Calculated properties

## unsupported (110) thin film of polar orthorhombic HfO2 (space group Pmn21) with a thickness of 5 metal-atom layers, indexed on a 3.4 × 5.1 × 3.8 Å cell, with 4 H2O taken up on each face per 47 Å² cell
r2SCAN+rVV10 results
remark: not checked against measurements; sensitive to the arrangement of H; the k-mesh can miss a band edge
E_ea relative to the bulk conduction-band edge (mean of both sides): 1.58 eV